Computed values

When cubic IrRhZnGa [F4̄3m] ((110)-plane biaxial strain: +1.5%) is calculated with r2SCAN+SOC, the mean density of states in a window of roughly ±0.2 eV centred on E_F is 0.252 states/eV per atom, the average Fermi velocity is 8.701 10⁵ m/s, the E(ε) − E(0) is 6.967 meV atom⁻¹ and the average in-plane normal stress (+ tensile, − compressive) is 5.308 GPa. We ran PBEsol on tetragonal Na₂CdSnTe₄ [I4̄] and found that its Debye temperature (elastic) is 100.7 K. We ran PET-OMAD-S (machine-learned potential) on W2TaMo3 [Cmm2] and found that its ΔE_f is 0.0 eV atom⁻¹. We ran r2SCAN on tetragonal In₄BiSb₃ [I4mm] (pressurized to 1.5 GPa) and found that its volume is 29 A^3/atom. We ran r2SCAN+D3(BJ) on tetragonal BeLiVO₄ [I4̄] (remark: without LO-TO splitting) and found that its top zone-centre optical mode is 893 cm-1. When trigonal HfTi₃Ge₂C₆ [P3m1] is calculated with PET-MAD-S 1.6+D3(BJ) (machine-learned potential), the G_VRH is 70.47 GPa, the Young's modulus (Voigt–Reuss–Hill average) is 183.7 GPa, the C11 is 273.8 GPa, the C12 is 98.84 GPa, the C13 is 92.66 GPa and the C33 is 285.0 GPa. We ran r2SCAN+D3(BJ) on Cs2KRbAu4Se4 [Imm2] and found that its average electron effective mass is 0.46 m_e. When tetragonal FePtPdNi₅ [P4/mmm] is calculated with r2SCAN, the ΔE_f is -0.1 eV atom⁻¹. When rhombohedral ordered In₀.₅Al₀.₅N [R3m] is calculated with SevenNet-0 (machine-learned potential), the volume is 13 A^3/atom. When orthorhombic MoPt₂ [Immm] (under uniaxial strain of -2% in the [010] direction) is calculated with HSE06, the mean density of states in a window of roughly ±0.2 eV centred on E_F is 0.475 states/eV per atom, the average Fermi velocity is 6.426 10⁵ m/s, the E(ε) − E(0) is 5.531 meV atom⁻¹ and the σ_uniaxial (tensile > 0) is -6.031 GPa. We ran PET-MAD-S 1.6 (machine-learned potential) on orthorhombic ordered Ta₀.₅Nb₀.₅Sb [Pmm2] (remark: without LO-TO splitting) and found that its top zone-centre optical mode is 240 cm-1. When orthorhombic Al₂GeO₅ [Cmcm] is calculated with PBEsol, the volume is 10 A^3/atom. When cubic Re₃Ga [Fm3̄m] is calculated with LDA, the volume is 14 A^3/atom. We ran PBEsol on monoclinic KRbSrCd₂S₄ [Cm] and found that its average electron effective mass is 0.27 m_e. When tetragonal NaIn₂ClBr₂ [I4/mmm] is calculated with r2SCAN, the harmonic average of the effective mass of holes over crystal directions is 0.434 m_e. When NaCl-type baria is calculated with DSH, the computed lowest direct band-gap energy E_dir is 4.720 eV. As measured, it has a smallest direct gap of 3.98 eV (NaCl type, single crystal, 2 K, direct gap at X point). When rhombohedral Cd₅Sn₃Se₈ [R3̄m] ((0001)-plane biaxial strain: -1.5%) is calculated with PBEsol, the lowest zone-center optical phonon frequency (negative if imaginary) is 39.68 cm-1. We ran LDA on cubic NiPd₃In₈ [Pm3̄m] and found that its formation energy referenced to the Fm3̄m phases of PdIn₂ and NiIn₂ is 2.120 meV atom⁻¹. When trigonal HfVS₂Te₂ [P3̄m1] is calculated with rVV10+SOC, the net spin moment is 0.2 μB/atom. We ran r2SCAN on monoclinic CsRbAgSb [P2₁/m] and found that its lowest zone-center optical phonon frequency (negative if imaginary) is 35.07 cm-1, its mean high-frequency relative permittivity is 6.078 and its mean long-wavelength refractive index is 2.465. We ran HSE06 on antiperovskite La₃InO and found that its K_0 is 71 GPa. When La2Sn2S3OCl2 [Pm] is calculated with r2SCAN (remark: without LO-TO splitting), the top zone-centre optical mode is 430 cm-1. When monoclinic Sn₃S₄Se₂ [C2/m] (-4.5% strain along [010], no Poisson relaxation) is calculated with r2SCAN+D3(BJ), the E(ε) − E(0) is 21.68 meV atom⁻¹ and the σ_uniaxial (tensile > 0) is -6.731 GPa. We ran DD-PBE0 on orthorhombic BaSrMgTe₃ [Cmcm] and found that its computed E_g is 2.7 eV. We ran r2SCAN on trigonal NiAuPb₂ [P3̄m1] (-3.6% equibiaxial strain in (101̄0), other strain components zero) and found that its mean density of states in a window of roughly ±0.2 eV centred on E_F is 0.507 states/eV per atom, its average Fermi velocity is 7.600 10⁵ m/s, its E(ε) − E(0) is 37.98 meV atom⁻¹ and its average in-plane normal stress (+ tensile, − compressive) is -8.407 GPa. We ran LDA on tetragonal ordered W₁.₅Mo₁.₅Al [P4̄m2] and found that its computed E_g is 0.0 eV. We ran r2SCAN on trigonal Al₃NPAs [P3m1] ((112̄0)-plane biaxial strain: +1%) and found that its volume is 18 A^3/atom. When Ba2LuPO6 [Fm-3m] is calculated with rSCAN, the ΔE_f is -3.0 eV atom⁻¹. We ran evGW@r2SCAN on hexagonal NaAlAsH [P6₃mc] (+2% strain along [112̄0], no Poisson relaxation) and found that its computed E_g is 3.3 eV. When body-centered tetragonal zinc monoxide is calculated with r2SCAN, the lowest zone-center optical phonon frequency (negative if imaginary) is 49.13 cm-1. When tetragonal PtRhIn₂ [P4/mmm] is calculated with LDA (remark: doubtful), the average Fermi velocity is 6.031 10⁵ m/s. We ran PBEsol on rhombohedral yttrium orthochromite [R3̄c] (keeping the LaCrO₃ lattice) and found that its maximum site-projected spin moment is 2.355 μB. Experimentally, unstrained YCrO3 (Pnma) has an ordered moment of 2.96 μB (for Cr, 4.2 K).